PBEsol run on Rb2CuBr3Cl [Amm2] (remark: not the ground state) finished: elastic Debye temperature = 139.4 K
PBEsol run on TlFeB2O6 [R-3] (remark: not the ground state) finished: elastic Debye temperature = 491.7 K
PBEsol run on ordered Sn0.5Si0.5O2 [Pnc2] finished: elastic Debye temperature = 594.5 K
MACE-MPA-0 (machine-learned potential) run on Sn3SiGe3C3 [Cm] finished: elastic Debye temperature = 279.4 K
PBEsol run on Sr3NF3 [P21/m] finished: elastic Debye temperature = 339.4 K
PBEsol run on HgPb3S3Se [Pmmm] finished: elastic Debye temperature = 187.5 K
PET-MAD-S 1.6 (machine-learned potential) run on Li3Tl2Br5 [C2/m] finished: elastic Debye temperature = 146.1 K
HSE06 run on BaTi2N3 [Immm] finished: elastic Debye temperature = 564.5 K
PBEsol run on Ga2B3P5 [Imm2] finished: elastic Debye temperature = 673.5 K
HSE06 run on ZrAgGa2 [P4/mmm] finished: elastic Debye temperature = 342.6 K
vdW-DF2 run on KNaAsH [P3m1] finished: elastic Debye temperature = 201.5 K
HISS run on Fr2MoOCl5 [I4mm] finished: elastic Debye temperature = 112.2 K